Bi3Sr4Ba2O2 (space group I4/mmm, no. 139), (100) slab, t_film = 7.6 Å / HSEsol / theoretical bandgap 0.00 eV
Cr2MnO8 (space group P-3, no. 147), free-standing 2D crystal, 2-layer / HSE06 / ionisation energy 9.83 eV
Ni3Fe7, (100) slab, thickness ≈ 13 Å, indexed as {110} in the underlying cubic cell, Co substituted for the outermost Fe / HSE06 / magnetization M 2.20 Bohr magnetons per atom
ScYN2 (space group R-3m, no. 166) / HSE06 / theoretical minimum direct energy gap 1.709 eV